Computed values

Task: estimate the DFT (r2SCAN) result for a neutral Ag vacancy (site 2 of 3) in Mg4Ag3In (P4/mmm) (64-atom cell, from the pure elements).
Answer: defect formation energy 0.63 eV

Task: estimate the PET-OMAD-S (machine-learned potential) result for V(Cs)[0] (next to 4 Bi and 7 Cs) in ordered Cs2.5K0.5Bi (P-6m2) (32-atom supercell, elemental reference states).
Answer: defect formation energy 0.70 eV

Q: What does DFT (LDA) give for Vac(Y)[0] in YVN2 (P6_3/mmc) (32-atom supercell, elemental reference states) (remark: doubtful: it includes the strain energy of another functional's geometry)?
A: The defect formation energy is 5.18 eV.

Task: estimate the SevenNet-l3i5 (machine-learned potential) result for V(S)[0] (site 3 of 6) in Zn7S6Te (R3m) (42-atom supercell, elemental reference states).
Answer: defect formation energy 3.97 eV

Q: What does MACE-MPA-0 (machine-learned potential) give for C(i)[0] in ZrCr6P4 (P-6m2) (33-atom supercell, elemental reference states)?
A: The defect formation energy is 2.46 eV.

Q: What does r2SCAN+D3(BJ)-ATM give for As(Al)[0] in ordered In0.75Al0.25As (I-42m) (40-atom supercell, elemental reference states) (remark: doubtful)?
A: The defect formation energy is 2.59 eV.

Task: estimate the r2SCAN+rVV10 result for V(S)[0] (site 1 of 2) in BaLaMn2S5 (P4/mmm) (36-atom supercell, elemental reference states) (remark: not the ground state; doubtful).
Answer: defect formation energy 2.47 eV

Task: estimate the DFT (r2SCAN) result for Mo(i)[0] in TaMo3Se6Te2 (P1) (24-atom supercell, elemental reference states) (remark: doubtful: it includes the strain energy of another functional's geometry).
Answer: defect formation energy 1.61 eV

Task: estimate the DFT (r2SCAN) result for V(Ir)[0] in SrTaIr (P4/nmm) (24-atom supercell, elemental reference states).
Answer: defect formation energy 4.47 eV

Task: estimate the DFT-PBEsol result for V(Pd)[0] in ordered TiPdNiIn0.5Al0.5 (P-4m2) (32-atom supercell, elemental reference states).
Answer: defect formation energy 1.56 eV

Task: estimate the DFT (LDA) result for a neutral O interstitial in K2CdAsH (P21/m) (30-atom cell, from the pure elements) (remark: doubtful: it includes the strain energy of another functional's geometry).
Answer: defect formation energy -3.80 eV

Q: What does r2SCAN+rVV10 give for V(N)[0] (site 2 of 2) in Zr5C2N3 (I4/mmm) (50-atom supercell, elemental reference states) (remark: doubtful)?
A: The defect formation energy is 3.71 eV.

Task: estimate the DFT-PBEsol result for Y(i)[0] in YIn3N4 (Pm-3m) (32-atom supercell, elemental reference states) (remark: doubtful).
Answer: defect formation energy 2.81 eV

Task: estimate the optB88-vdW result for V(Mg)[0] (4-fold site) in Mg5Zn4Al4 (P-1) (26-atom supercell, elemental reference states) (remark: doubtful: it includes the strain energy of another functional's geometry).
Answer: defect formation energy 0.66 eV

Q: What does hybrid DFT (HSE06) give for Vac(V)[0] (site 2 of 3) in V3W3N4 (P4mm) (40-atom supercell, elemental reference states) (remark: doubtful: it includes the strain energy of another functional's geometry)?
A: The defect formation energy is 2.39 eV.

Task: estimate the DFT (r2SCAN) result for He(i)[0] in NiCu3 (C2/m) (32-atom supercell, Cu-rich conditions).
Answer: defect formation energy 4.31 eV